Calculated properties

r2SCAN+rVV10 predicts that tetragonal AlInAs₂(100) [zincblende (110)] grown on monoclinic HfS₃(001) has an ideal work of separation of 0.242 J/m2, a shortest distance across the interface of 3.37 Å and a potential step due to the interface dipole of 0.142 eV.
r2SCAN+rVV10 gives cubic HfO₂(110) grown on cubic ZnSe₂(110) an ideal work of separation of 0.884 J/m2, a shortest distance across the interface of 1.81 Å and a potential step due to the interface dipole of -1.63 eV.